MgSiPAs, (010)-cut slab, about 8 Å thick ({110} on the underlying tetragonal axes), with Sb for the outermost As by DFT-LDA -> ionization potential 5.23 eV
Ti<sub>2</sub>Sn (space group No. 194), Cu dopant on a Sn site (Cu<sub>Sn</sub>), 1 in 12 by HSE06 hybrid DFT -> density of states within about 0.4 eV of the Fermi level 0.519 states/eV per atom
ScPd7Ge2 (space group I4/mmm), (100) surface, 8.0 Å film by r2SCAN+SOC (remark: doubtful: it includes the strain energy of another functional's geometry) -> surface energy 1.50 J/m²
ordered Cd<sub>0.25</sub>Hg<sub>0.75</sub>S (space group No. 221) by mTASK -> reflectance at 589 nm 26.10 %, refractive index at 589 nm 3.072, refractive index at 193 nm 1.261, extinction coefficient at 193 nm 1.811
MoZnInF6 (space group P312), (11-20) surface, 8.2 Å film by MACE-MPA-0 (machine-learned potential) -> surface energy 0.50 J/m²
PdCu (10-10) surface (space group No. 166), 9.3 Å film by HISS (remark: doubtful: it includes the strain energy of another functional's geometry) -> surface energy 1.50 J/m²
MnRhAsO (space group No. 129), neutral missing Rh atom (v<sub>Rh</sub>), 32-atom cell by PBEsol+DMFT -> largest lasting moment of a d shell in the paramagnet 4.688 μB, largest instantaneous moment of a d shell 4.719 μB
ScNi<sub>2</sub>Al<sub>3</sub> (space group No. 194), neutral Al antisite on the Ni site (Al<sub>Ni</sub>), 48-atom cell by r2SCAN meta-GGA -> mean outward shift of the defect site's first shell of neighbours -0.061 Å, largest shift of a host atom 0.375 Å
Rb2NbVO2I8 (space group P-1) by rev-vdW-DF2 -> net magnetic moment 0.04 μB per atom
V<sub>2</sub>FeNiSn<sub>2</sub> (space group No. 122), neutral missing Sn atom (Va<sub>Sn</sub>), 24-atom cell, from the pure elements by DFT-LDA (remark: doubtful: it includes the strain energy of another functional's geometry) -> formation energy 5.03 eV
Pt<sub>3</sub>Ag<sub>5</sub> (110) surface (space group No. 123), 7.9 Å film by HSE06 hybrid DFT -> density of states within about 0.2 eV of the Fermi level 0.357 states/eV per atom
silicon(IV) oxide (SiO<sub>2</sub>) (space group No. 229), B dopant on a Si site (B<sub>Si</sub>), 1 in 8 by TPSS -> net spin moment of the cell 1 μB, largest spin moment on one atom 0.198 μB
ZrMoSi (100) surface (space group No. 62), 13.9 Å film by GGA-PBEsol -> work function 3.20 eV
BaCaGeS4 (space group P2_1/m), Br_S (site 1 of 3), 1 out of 16 by GW (G0W0@r2SCAN) -> theoretical widest gap near the Fermi level 1.821 eV, theoretical gap between filled and empty levels 1.821 eV
SrAuP (space group No. 187) by r2SCAN meta-GGA -> volume 23.2 Å³ per atom
ordered Sr<sub>0.25</sub>Ca<sub>0.75</sub>SnO<sub>3</sub> (space group No. 6), neutral missing O atom (v<sub>O</sub>) (site 3 of 8), 40-atom cell, from the pure elements by GGA-PBEsol -> formation energy 4.32 eV
Au<sub>8</sub>Ag<sub>3</sub>In<sub>2</sub> (110) surface (space group No. 65), 14.0 Å film by GGA-PBEsol -> work function 4.70 eV
HgTeCl (space group No. 2), 2D sheet, 2 layers by DFT-LDA -> hole mass (harmonic mean over directions) 0.303 m_e
CaPtP (space group No. 198) by PET-OMat-S (machine-learned potential) -> bulk modulus 92 GPa
CaNiAgGe (100) surface (space group No. 129), 9.8 Å film by r2SCAN meta-GGA -> surface energy 0.81 J/m²
KNa3OBr2 (space group Immm) by GGA-PBEsol (remark: doubtful) -> mean electronic relative permittivity 2.977, long-wavelength refractive index (mean over directions) 1.726
Cs<sub>2</sub>H<sub>2</sub>SSe (space group No. 1), neutral missing H atom (v<sub>H</sub>) (next to 1 S), 36-atom cell by GGA-PBEsol -> net spin moment of the cell 1 μB
Ca<sub>2</sub>MgPt<sub>7</sub>P<sub>3</sub> (space group No. 119), neutral missing Pt atom (v<sub>Pt</sub>) (site 2 of 4), 26-atom cell by r2SCAN meta-GGA -> density of states within about 0.4 eV of the Fermi level 0.328 states/eV per atom
ordered In<sub>0.2</sub>Ga<sub>0.8</sub>N (space group No. 8), Al dopant on a Ga site (Al<sub>Ga</sub>) (site 3 of 4), 1 in 12 by BEEF-vdW (remark: doubtful: it includes the strain energy of another functional's geometry) -> substitution energy -1.89 eV